B2 CuBe / PBEsol / shear modulus G 79 GPa / elastic modulus 202 GPa
Mg4HfN4 (space group P-43m) / r2SCAN / shear modulus G 81 GPa / elastic modulus 204 GPa
Ta6InSb (space group Pm-3) / PBEsol / shear modulus G 41 GPa / elastic modulus 116 GPa
NH4CuSO3 (space group R-3) / r²SCAN+U / shear modulus G 18.2 GPa / elastic modulus 48 GPa
Ta3VO8 (space group Cmmm) / r2SCAN / shear modulus G 103 GPa / elastic modulus 269 GPa
CoNiBe6 (space group Fm-3m) / r2SCAN / shear modulus G 74 GPa / elastic modulus 191 GPa
RbCuSe (space group P63/mmc) / r²SCAN+rVV10 / shear modulus G 25 GPa / elastic modulus 63 GPa
ScTi2B2N2 (space group P-6m2) / r2SCAN / shear modulus G 206 GPa / elastic modulus 486 GPa
Zr3Nb13 (space group Pm-3m) / r2SCAN / shear modulus G 20.6 GPa / elastic modulus 59 GPa
K2SrBeI4Br2 (space group Cmc21) / r2SCAN / shear modulus G 5 GPa / elastic modulus 12 GPa
Na2BaCd4 (space group I4/mmm) / r2SCAN / shear modulus G 11 GPa / elastic modulus 29 GPa
Mg2MnAu3Sb3 (space group I-4m2) / r2SCAN / shear modulus G 27 GPa / elastic modulus 73 GPa